| Crystal | Symmetry | System | Theory | Remark | Result |
|---|---|---|---|---|---|
| Si3H8* → SiH3SiH2SiH2* + H* step on RhSi(011) with Si termination, MnP prototype, axes b < a < c, and 10.1 F per nm² preadsorbed | - | lateral cell area: 1.58 nm² | optB88-vdW//rev-vdW-DF2 | the same calculation in rev-vdW-DF2 missed its lab check on clean surfaces' barriers; the layer has a lower arrangement that the search missed; the surface itself rearranges; counts from the reactant's rearranged layer; may include a further rebuilding of the surface; a lower path, on which other bonds change too, may exist; the barrier may be too low, as DFT didn't follow the whole path; any barrier to entering the layer is left out; DFT didn't follow the whole path | transition-state level on the energy profile, with the gas-phase reactant as zero -0.82 eV |
| amorphous Ga-Zn oxide (Ga:Zn = 1:2) | - | O atom (neighbours Ga at 1.83 Å (which has 4 O), Zn at 1.95 Å (4 O), Zn at 1.96 Å (4 O), Zn at 2.38 Å (4 O); 2.55 Å from the defect) at interstitial H (charge -1; as H on metal; nearest metals Zn at 1.7 Å, Zn at 1.8 Å, Zn at 1.9 Å, Zn at 2.6 Å and Zn at 3.3 Å) | DFT (r2SCAN) | not checked against measurements; a learned potential made the glass; usually not the lowest form at this charge; without the cell's charged background, about 0.2 eV higher per unit of positive charge; with the core hole its sign may differ | initial-state O 1s core-level binding energy shift relative to the O average in the defect-free film 0.20 eV; initial-state oxygen 1s core-electron binding energy minus that of the same atom without the defect -0.44 eV |
| SiCl2F adsorbed on the Si/Ti-terminated Ti5Si3(0001) surface | - | - | rev-vdW-DF2 | the program warned about an electronic state | shortest Si–Ti bond length between adsorbate and surface 2.60 Å; shortest Cl–Ti bond length between adsorbate and surface 2.65 Å; internal F-Si bond length of the adsorbate 1.64 Å; internal Si-Cl bond length of the adsorbate 2.15 Å |
| In2O3 (Ia-3) with I on 2.08% of the O sites (9.5×10²⁰ cm⁻³) | - | periodic array of neutral dopants, at the undoped r2SCAN lattice, no spin-orbit coupling | LAK on r2SCAN geometries | the same calculation in HSE06 missed its lab check | EF − E_VBM 3.149 eV; upward shift of the absorption onset energy 1.247 eV; electron optical mass 0.396 m_0; bare plasma energy 1.82 eV |
| isolated Fe adatom on a 1T-HfS2 monolayer | - | - | rev-vdW-DF2 | the same calculation in r2SCAN+rVV10 missed its lab check on metal adatoms | energy change on adsorbing an isolated atom on the surface (negative if bound) -3.883 eV |
| alpha-alumina | R-3c | complex of a substitutional La impurity at the Al site and the O self-interstitial (La(Al)–O(i)), charge +2, spin 1, about C1 symmetry, nucleus: O with 3 Al at 1.85 to 1.94 Å, 1 O at 2.10 Å and 1 La at 2.25 Å, 2.1 Å from the atom with the most spin | r2SCAN on HSE06 geometries | in a test radical the isotropic part was over 25% off the all-electron value | Fermi contact hyperfine coupling a_iso of ¹⁷O -42.1 MHz; ¹⁷O anisotropic hfi parameter (A∥ − a)/2 -27.8 MHz |
| the reaction Zn(C2H5)2* + WCl5* → Zn(C2H5)2Cl* + WCl4* on W(110) | - | - | harmonic transition-state theory on optB88-vdW//rev-vdW-DF2 | the same calculation in rev-vdW-DF2 missed its lab check on barriers; a bond is so stretched that an adsorbate may be little more than its pieces; only an estimate, as no saddle converged | log10 of the reverse rate constant in s⁻¹ at 300 °C, per site at unit coverages 13.1 |
| non-crystalline In-Zn oxide of metal composition In:Zn = 1:2 | - | Zn atom (bonded to 3 O; to 4 O without the defect; 1.56 Å from the defect) at an O vacancy (charge 0; the missing O was bonded to 4 Zn; nearest metals Zn at 1.6 Å, Zn at 1.7 Å, Zn at 1.8 Å, Zn at 2.4 Å and Zn at 3.4 Å) | DFT (r2SCAN) | not checked against measurements; a learned potential made the glass; with the core hole its sign may differ | initial-state Zn 1s core-level binding energy shift relative to the Zn average in the defect-free film 0.89 eV; initial-state zinc 1s core-electron binding energy minus that of the same atom without the defect 0.82 eV |
| 3C-silicon carbide | - | substitutional Au impurity at the Si site (AuSi), 3C polytype, charge -2, spin 1/2, about Cs symmetry, nucleus: C with 3 Si at 1.82 to 1.84 Å and 1 Au at 2.14 Å, with the most spin | hybrid DFT (HSE06) | - | isotropic ¹³C hyperfine coupling constant 38.7 MHz; ¹³C anisotropic hyperfine parameter b (A∥ = a + 2b) 29.3 MHz; Voronoi atomic spin population ρ 0.306 electrons; s contribution to the site's PAW-sphere spin magnetisation 0.011 electrons; PAW-sphere p spin population of the atom 0.164 electrons |
| Ni | Fm-3m | free-standing 0.73 nm thick (110) film, 6 atomic layers, 300 K, current along [001] | r2SCAN on rescaled PBEsol geometries | not checked against measurements | ballistic conductance per width G/W at -0.2 eV relative to the Fermi level 11.4 G₀/nm; ballistic conductance per width G/W at -0.1 eV relative to the Fermi level 13.2 G₀/nm; ballistic conductance per width G/W at +0.1 eV relative to the Fermi level 12.5 G₀/nm; ballistic conductance per width G/W at +0.2 eV relative to the Fermi level 12.3 G₀/nm |
| non-crystalline Ga-Zn oxide of metal composition Ga:Zn = 5:1 | - | O atom (neighbours Ga at 1.79 Å (which has 4 O), Ga at 1.81 Å (4 O)), undefected host, quenched structure no. 3, broadening width 1 eV, energies corrected to reproduce the experimental peak in ZnO | r2SCAN with a full core hole | not checked against measurements; a learned potential made the glass | absolute height of the 1st of 3 peaks in the oxygen K-edge absorption spectrum 1.18 Mb; cross section at the 2nd of 3 maxima in the O K-edge NEXAFS 0.67 Mb; σ_abs at the 3rd of 3 O K-edge peaks 0.40 Mb |
| aqueous reaction of water with the SiO2 model cluster Si(OH)F2-OSiH3 that breaks the Si–O bond | - | in neat water with 4 additional explicit waters, associative route | PBE0-D3(BJ)/SMD//B3LYP-D4 | this method missed its lab check; in ωB97M-V/SMD it lies below a neighboring minimum, so is no barrier from that side | Gibbs free energy change at 25 °C on going from the separated reactants to transition state 4 (breaking of the Si-O bond) 42.7 kJ mol⁻¹ |